Computed values

According to r²SCAN, CuSbS in #62 has a r2SCAN electron-phonon coupling constant λ at a doping of 0.1 holes per atom of 0.23, a logarithmic average frequency of the Eliashberg function α²F(ω) from r2SCAN with 0.1 doped holes per atom of 10.4 meV, a superconducting critical temperature Tc at a hole doping of 0.1 per atom (anisotropic theory, r2SCAN) of 0.0 K and a r2SCAN Tc for p-type doping of 0.1 holes per atom of 0.0 K. According to r²SCAN, AgZn₂AlTe₄ in #121 has a r2SCAN electron-phonon coupling constant λ at a doping of 0.1 holes per atom of 0.41, a logarithmic average frequency of the Eliashberg function α²F(ω) from r2SCAN with 0.1 doped holes per atom of 7.4 meV, a superconducting critical temperature Tc at a hole doping of 0.1 per atom (anisotropic theory, r2SCAN) of 0.3 K and a r2SCAN Tc for p-type doping of 0.1 holes per atom of 0.3 K. At the r²SCAN level, zirconium(IV) selenide in #164 shows a r2SCAN electron-phonon coupling constant λ at a doping of 0.1 holes per atom of 0.23, a logarithmic average frequency of the Eliashberg function α²F(ω) from r2SCAN with 0.1 doped holes per atom of 12.5 meV, a superconducting critical temperature Tc at a hole doping of 0.1 per atom (anisotropic theory, r2SCAN) of 0.0 K and a r2SCAN Tc for p-type doping of 0.1 holes per atom of 0.0 K. At the r²SCAN level, Ag2CdSiTeSe3 in Cm shows a r2SCAN electron-phonon coupling constant λ at a doping of 0.1 holes per atom of 0.35, a logarithmic average frequency of the Eliashberg function α²F(ω) from r2SCAN with 0.1 doped holes per atom of 6.5 meV, a superconducting critical temperature Tc at a hole doping of 0.1 per atom (anisotropic theory, r2SCAN) of 0.1 K and a r2SCAN Tc for p-type doping of 0.1 holes per atom of 0.1 K. At the r²SCAN level, Al₂GeTe in #122 shows a r2SCAN electron-phonon coupling constant λ at a doping of 0.1 holes per atom of 0.61, a logarithmic average frequency of the Eliashberg function α²F(ω) from r2SCAN with 0.1 doped holes per atom of 13.3 meV, a superconducting critical temperature Tc at a hole doping of 0.1 per atom (anisotropic theory, r2SCAN) of 3.0 K and a r2SCAN Tc for p-type doping of 0.1 holes per atom of 3.0 K. According to r²SCAN, MgBeTe₂ in #122 has a r2SCAN electron-phonon coupling constant λ at a doping of 0.1 holes per atom of 0.64, a logarithmic average frequency of the Eliashberg function α²F(ω) from r2SCAN with 0.1 doped holes per atom of 11.8 meV, a superconducting critical temperature Tc at a hole doping of 0.1 per atom (anisotropic theory, r2SCAN) of 2.9 K and a r2SCAN Tc for p-type doping of 0.1 holes per atom of 2.9 K. According to r²SCAN, AZTS in #121 has a r2SCAN electron-phonon coupling constant λ at a doping of 0.1 holes per atom of 0.42, a logarithmic average frequency of the Eliashberg function α²F(ω) from r2SCAN with 0.1 doped holes per atom of 12.7 meV, a superconducting critical temperature Tc at a hole doping of 0.1 per atom (anisotropic theory, r2SCAN) of 0.6 K and a r2SCAN Tc for p-type doping of 0.1 holes per atom of 0.6 K. At the r²SCAN level, PbSnTeSe in #160 shows a r2SCAN electron-phonon coupling constant λ at a doping of 0.1 holes per atom of 1.07, a logarithmic average frequency of the Eliashberg function α²F(ω) from r2SCAN with 0.1 doped holes per atom of 7.4 meV, a superconducting critical temperature Tc at a hole doping of 0.1 per atom (anisotropic theory, r2SCAN) of 7.1 K and a r2SCAN Tc for p-type doping of 0.1 holes per atom of 6.9 K. According to r²SCAN, Ag₂BeSiTe₄ in #82 has a r2SCAN electron-phonon coupling constant λ at a doping of 0.1 holes per atom of 0.49, a logarithmic average frequency of the Eliashberg function α²F(ω) from r2SCAN with 0.1 doped holes per atom of 7.9 meV, a superconducting critical temperature Tc at a hole doping of 0.1 per atom (anisotropic theory, r2SCAN) of 0.9 K and a r2SCAN Tc for p-type doping of 0.1 holes per atom of 0.8 K. According to r²SCAN, MgCd₂Se₃ in #44 has a r2SCAN electron-phonon coupling constant λ at a doping of 0.1 holes per atom of 0.29, a logarithmic average frequency of the Eliashberg function α²F(ω) from r2SCAN with 0.1 doped holes per atom of 6.4 meV, a superconducting critical temperature Tc at a hole doping of 0.1 per atom (anisotropic theory, r2SCAN) of 0.0 K and a r2SCAN Tc for p-type doping of 0.1 holes per atom of 0.0 K. According to r²SCAN, Ag₂MgSnTe₄ in #82 has a r2SCAN electron-phonon coupling constant λ at a doping of 0.1 holes per atom of 0.46, a logarithmic average frequency of the Eliashberg function α²F(ω) from r2SCAN with 0.1 doped holes per atom of 4.2 meV, a superconducting critical temperature Tc at a hole doping of 0.1 per atom (anisotropic theory, r2SCAN) of 0.4 K and a r2SCAN Tc for p-type doping of 0.1 holes per atom of 0.3 K. At the r²SCAN level, ZnSnAsP in #24 shows a r2SCAN electron-phonon coupling constant λ at a doping of 0.1 holes per atom of 0.29, a logarithmic average frequency of the Eliashberg function α²F(ω) from r2SCAN with 0.1 doped holes per atom of 14.3 meV, a superconducting critical temperature Tc at a hole doping of 0.1 per atom (anisotropic theory, r2SCAN) of 0.0 K and a r2SCAN Tc for p-type doping of 0.1 holes per atom of 0.0 K.